Computed values

With r2SCAN+rVV10//rev-vdW-DF2, we obtain for the elementary step W(C<sub>2</sub>H<sub>5</sub>)F<sub>3</sub>* + * → W(C<sub>2</sub>H<sub>5</sub>)F<sub>2</sub>* + F* on W(110) (remark: the same calculation in rev-vdW-DF2 missed its lab check) an E<sub>TS</sub> − E<sub>IS</sub>, with the adsorbed reactant as initial state of 0.80 eV.
With scalar-relativistic r2SCAN, we obtain for an isolated system of one neutral titanium atom and one neutral vanadium atom (lowest electronic state found, relative to the separate atoms) (remark: not checked against measurements; r2SCAN's free Ti atom has a configuration that isn't the lowest in CCSD(T); r2SCAN's free V atom has a configuration that isn't the lowest in CCSD(T)) an interaction energy ΔE<sub>int</sub> at 0.8 Å of 161.9 eV, an interaction energy ΔE<sub>int</sub> at 0.9 Å of 97.02 eV, an interaction energy ΔE<sub>int</sub> at 1 Å of 57.22 eV, an interaction energy ΔE<sub>int</sub> at 1.1 Å of 33.28 eV, an interaction energy ΔE<sub>int</sub> at 1.2 Å of 18.38 eV and an interaction energy ΔE<sub>int</sub> at 1.3 Å of 9.222 eV.
With B2GP-PLYP-D3(BJ)//ωB97X-D3(BJ), we obtain for the gas-phase dissociative electron attachment e⁻ + MoH2F4 → MoHF4⁻ + H (remark: not checked against measurements) a thermodynamic threshold (T = 0 K) of -1.64 eV.
Calculations on gaseous SiCl3(OMe) (name: trichloro(methoxy)silane) with ωB97M-V//ωB97X-D3(BJ) (remark: not checked against measurements) yield an ionisation energy (vertical) of 11.38 eV, an adiabatic ionization potential of 10.60 eV, an electron affinity (adiabatic) of 0.32 eV and a vertical electron detachment energy of the anion of 2.49 eV.
With LAK on r2SCAN geometries, we obtain for an O atom (neighbours Ga at 1.81 Å (which has 3 O), Ga at 1.91 Å (4 O), In at 2.22 Å (5 O); 3.14 Å from the defect) at an O vacancy (charge +2; the missing O was bonded to 1 In and 1 Ga; nearest metals In at 2.4 Å, Ga at 2.5 Å, In at 3.0 Å, Ga at 3.3 Å and Zn at 3.3 Å) in reduced-density amorphous InGaZnO<sub>4</sub> (ρ = 4.75 g cm⁻³) (remark: such values missed their lab check; a learned potential made the glass; includes a lasting rearrangement of the glass) an electric quadrupole coupling constant C_Q of the O-17 nucleus of 4.62 MHz and an asymmetry η<sub>Q</sub> of the quadrupole coupling tensor of 0.52.
With r2SCAN with HSE06 band edges, we obtain for Cl on N's site in Si2CN4 in Aea2 (on the 8b site with 1 C neighbours at a mean 1.21 Å) (remark: such peaks were too low in GaN) a luminescence peak if a centre of charge +2 captures an electron radiatively of 2.06 eV.
With harmonic transition-state theory on optB88-vdW//rev-vdW-DF2, we obtain for the elementary step CH<sub>3</sub>CH<sub>2</sub>CH<sub>2</sub>* + * → CH<sub>3</sub>CHCH<sub>2</sub>* + H* on Ni(111) (remark: the same calculation in rev-vdW-DF2 missed its lab check on barriers) a log10 k<sub>fwd</sub> (s⁻¹) at 200 °C of 11.5, a log10 k<sub>fwd</sub> (s⁻¹) at 300 °C of 11.7, a log10 k<sub>fwd</sub> (s⁻¹) at 400 °C of 11.9 and a log10 of the reverse rate constant in s⁻¹ at 300 °C, per site at unit coverages of 7.7.
Calculations on one impact of a neutral 35 eV Ar atom on a-SiO<sub>2</sub> surface at a free OH coverage of 1.4 per nm² (incident along the normal, aimed at a point 0.1 Å from the highest Si atom, on a line that passes 1.28 Å from O at the top and 1.96 Å from H 0.1 Å above the top, slab at 0 K, depths below the host's highest atom, negative above it) with r2SCAN molecular dynamics (remark: one trajectory, not a mean; a learned potential made the glass) yield a PE gain (t = 39.8 fs) of 13.19 eV, a PE gain (t = 56.2 fs) of 17.04 eV, a PE gain (t = 71 fs) of 19.17 eV, a PE gain (t = 86 fs) of 21.33 eV, a PE gain (t = 126.5 fs) of 17.85 eV and a PE gain (t = 207.6 fs) of 19.08 eV.